## Si(OEt)4 adsorbed on bare Rh(111), coverage 1.01 per nm², intact
r²SCAN+rVV10 results
deformation energy of the surface: 0.06 eV
deformation energy of the adsorbate: 0.27 eV
interaction energy of the deformed adsorbate and surface: -2.17 eV
nonlocal dispersion term of the adsorption energy: -1.08 eV

## GaMe3 adsorbed on hydroxylated monoclinic ZrO2(-111), with 4.5 bridging OH per nm², coverage 0.75 per nm², intact
r²SCAN+rVV10 results
remark: a bond of the surface opens
deformation energy of the surface: 0.39 eV
deformation energy of the adsorbate: 0.32 eV
interaction energy of the deformed adsorbate and surface: -2.08 eV
nonlocal dispersion term of the adsorption energy: -0.38 eV

## NH3 adsorbed on bare Ru(0001), coverage 0.99 per nm², intact
r²SCAN+rVV10 results
deformation energy of the surface: 0.05 eV
deformation energy of the adsorbate: 0.01 eV
interaction energy of the deformed adsorbate and surface: -1.36 eV
nonlocal dispersion term of the adsorption energy: -0.20 eV
zero-point energy change on adsorption: 0.11 eV
highest harmonic wavenumber of the adsorbate: 3535 cm-1

## NH3 adsorbate on the clean (110) surface of niobium, coverage 0.81 per nm², intact
r²SCAN+rVV10 results
deformation energy of the surface: 0.18 eV
deformation energy of the adsorbate: 0.01 eV
interaction energy of the deformed adsorbate and surface: -1.30 eV
nonlocal dispersion term of the adsorption energy: -0.15 eV
zero-point energy change on adsorption: 0.08 eV
highest harmonic wavenumber of the adsorbate: 3537 cm-1

## C2F6 adsorbate on the (101) surface of α-cristobalite SiO2 with a single silanol coverage of 4.9 per nm², coverage 0.61 per nm², intact
r²SCAN+rVV10 results
deformation energy of the surface: 0.00 eV
deformation energy of the adsorbate: 0.00 eV
interaction energy of the deformed adsorbate and surface: -0.32 eV
nonlocal dispersion term of the adsorption energy: -0.23 eV

## H2S on clean Ge(100)-p(2×2) with buckled dimers, coverage 0.78 per nm², intact
r²SCAN+rVV10 results
deformation energy of the surface: 0.09 eV
deformation energy of the adsorbate: 0.01 eV
interaction energy of the deformed adsorbate and surface: -0.89 eV
nonlocal dispersion term of the adsorption energy: -0.15 eV
zero-point energy change on adsorption: 0.07 eV
highest harmonic wavenumber of the adsorbate: 2557 cm-1

## Hf(OMe)4 adsorbed on Si(100)-(2×1), with one Cl on each dimer atom, coverage 0.85 per nm², intact
r²SCAN+rVV10 results
remark: at best metastable, as a reacted form is lower in r2SCAN+rVV10
deformation energy of the surface: 0.01 eV
deformation energy of the adsorbate: 0.07 eV
interaction energy of the deformed adsorbate and surface: -0.55 eV
nonlocal dispersion term of the adsorption energy: -0.37 eV

## hydroxylated monoclinic HfO2(-111) (2.3 terminal OH and 2.3 bridging OH per nm²) with adsorbed MoCl5, coverage 0.76 per nm², intact
r²SCAN+rVV10 results
remark: partly dissociated, with a bond stretched by over 18%; a bond of the surface opens
deformation energy of the surface: 4.03 eV
deformation energy of the adsorbate: 2.44 eV
interaction energy of the deformed adsorbate and surface: -9.64 eV
nonlocal dispersion term of the adsorption energy: -0.59 eV
zero-point energy change on adsorption: 0.03 eV
highest harmonic wavenumber of the adsorbate: 414 cm-1

## HNMe2 adsorbed on bare Pd(111), coverage 0.95 per nm², intact
r²SCAN+rVV10 results
deformation energy of the surface: 0.03 eV
deformation energy of the adsorbate: 0.03 eV
interaction energy of the deformed adsorbate and surface: -1.52 eV
nonlocal dispersion term of the adsorption energy: -0.38 eV

## 3-hexyne adsorbed on bare Mo(110), coverage 0.89 per nm², intact
r²SCAN+rVV10 results
deformation energy of the surface: 0.12 eV
deformation energy of the adsorbate: 3.26 eV
interaction energy of the deformed adsorbate and surface: -7.90 eV
nonlocal dispersion term of the adsorption energy: -0.64 eV

## SiHMe3 adsorbed on bare cubic TaN(100), distorted, coverage 0.65 per nm², intact
r²SCAN+rVV10 results
remark: the thin slab distorts; the surface is metastable, as it has a lower form; at best metastable, as a reacted form is lower in r2SCAN+rVV10
deformation energy of the surface: 0.07 eV
deformation energy of the adsorbate: 0.08 eV
interaction energy of the deformed adsorbate and surface: -1.01 eV
nonlocal dispersion term of the adsorption energy: -0.43 eV

## HF adsorbed on a fluorinated α-Al2O3(1-102) surface bearing 8.2 terminal F/nm² and 8.2 bridging F/nm², coverage 0.82 per nm², intact
r²SCAN+rVV10 results
remark: partly dissociated, with a bond stretched by over 18%; the surface is metastable, as it has a lower form; a bond of the surface opens
deformation energy of the surface: 1.11 eV
deformation energy of the adsorbate: 0.67 eV
interaction energy of the deformed adsorbate and surface: -3.27 eV
nonlocal dispersion term of the adsorption energy: -0.07 eV
zero-point energy change on adsorption: 0.06 eV
highest harmonic wavenumber of the adsorbate: 1571 cm-1

## atomic F adsorbed on bare TiN(111), ending in Ti, coverage 1.08 per nm²
r²SCAN+rVV10 results
remark: the slab's magnetism is unchecked; the slab's magnetism is probably much exaggerated
deformation energy of the surface: 0.03 eV
interaction energy of the deformed adsorbate and surface: -6.48 eV
nonlocal dispersion term of the adsorption energy: -0.08 eV
zero-point energy change on adsorption: 0.05 eV
highest harmonic wavenumber of the adsorbate: 410 cm-1

## tBuCOOH adsorbed on hydroxylated anatase TiO2(001), with 4.7 terminal OH per nm², coverage 0.78 per nm², intact
r²SCAN+rVV10 results
remark: the real surface's reconstruction is left out
deformation energy of the surface: 0.42 eV
deformation energy of the adsorbate: 0.15 eV
interaction energy of the deformed adsorbate and surface: -1.64 eV
nonlocal dispersion term of the adsorption energy: -0.27 eV

## Ga2Cl6 adsorbate on the clean (111) surface of copper, coverage 1.14 per nm², intact
r²SCAN+rVV10 results
remark: partly dissociated, with a bond stretched by over 18%; at best metastable, as a reacted form is lower in r2SCAN+rVV10
deformation energy of the surface: 0.16 eV
deformation energy of the adsorbate: 3.99 eV
interaction energy of the deformed adsorbate and surface: -6.68 eV
nonlocal dispersion term of the adsorption energy: -0.86 eV

## HNMe2 adsorbed on bare NiSi(010), in the setting Pnma, whose b is the shortest axis, coverage 0.89 per nm², intact
r²SCAN+rVV10 results
remark: the thin slab distorts; the surface is metastable, as it has a lower form
deformation energy of the surface: 0.04 eV
deformation energy of the adsorbate: 0.06 eV
interaction energy of the deformed adsorbate and surface: -1.87 eV
nonlocal dispersion term of the adsorption energy: -0.34 eV